Relaxed structures from a DFT study of atomic C adsorbed on Rh(100)

They can include metastable forms and reference structures, such as a clean host or a free molecule. Learned potentials proposed many of the starting structures, and made any amorphous part.

A slab (CRh80), relaxed in rev-vdW-DF2 with the first 48 atoms held:
81
Lattice="10.7803 0 0 0 10.7803 0 0 0 22.5" pbc="T T F"
Rh 0 0 6
Rh 2.695 0 6
Rh 5.39 0 6
Rh 8.085 0 6
Rh 0 2.695 6
Rh 2.695 2.695 6
Rh 5.39 2.695 6
Rh 8.085 2.695 6
Rh 0 5.39 6
Rh 2.695 5.39 6
Rh 5.39 5.39 6
Rh 8.085 5.39 6
Rh 0 8.085 6
Rh 2.695 8.085 6
Rh 5.39 8.085 6
Rh 8.085 8.085 6
Rh 1.347 1.347 7.906
Rh 4.043 1.347 7.906
Rh 6.738 1.347 7.906
Rh 9.433 1.347 7.906
Rh 1.347 4.043 7.906
Rh 4.043 4.043 7.906
Rh 6.738 4.043 7.906
Rh 9.433 4.043 7.906
Rh 1.347 6.738 7.906
Rh 4.043 6.738 7.906
Rh 6.738 6.738 7.906
Rh 9.433 6.738 7.906
Rh 1.347 9.433 7.906
Rh 4.043 9.433 7.906
Rh 6.738 9.433 7.906
Rh 9.433 9.433 7.906
Rh 0 0 9.811
Rh 2.695 0 9.811
Rh 5.39 0 9.811
Rh 8.085 0 9.811
Rh 0 2.695 9.811
Rh 2.695 2.695 9.811
Rh 5.39 2.695 9.811
Rh 8.085 2.695 9.811
Rh 0 5.39 9.811
Rh 2.695 5.39 9.811
Rh 5.39 5.39 9.811
Rh 8.085 5.39 9.811
Rh 0 8.085 9.811
Rh 2.695 8.085 9.811
Rh 5.39 8.085 9.811
Rh 8.085 8.085 9.811
Rh 1.351 1.345 11.726
Rh 6.735 1.345 11.726
Rh 9.433 1.348 11.732
Rh 4.043 1.369 11.728
Rh 1.347 4.042 11.732
Rh 4.043 4.042 11.73
Rh 6.738 4.043 11.732
Rh 9.433 4.042 11.728
Rh 1.35 6.74 11.725
Rh 4.043 6.715 11.728
Rh 6.735 6.74 11.726
Rh 9.433 6.737 11.731
Rh 1.325 9.433 11.728
Rh 4.043 9.432 11.703
Rh 6.76 9.433 11.728
Rh 9.433 9.433 11.73
Rh 0 2.695 13.554
Rh 2.696 2.705 13.554
Rh 5.389 2.705 13.554
Rh 8.085 2.694 13.554
Rh 0.001 5.391 13.554
Rh 2.696 5.38 13.554
Rh 5.389 5.38 13.554
Rh 8.085 5.391 13.554
Rh 8.095 8.086 13.554
Rh 10.77 8.086 13.554
Rh 8.095 10.779 13.554
Rh 10.77 10.779 13.554
Rh 2.639 0.056 13.653
Rh 5.447 0.056 13.653
Rh 2.638 8.028 13.653
Rh 5.447 8.028 13.654
C 4.042 9.431 13.813
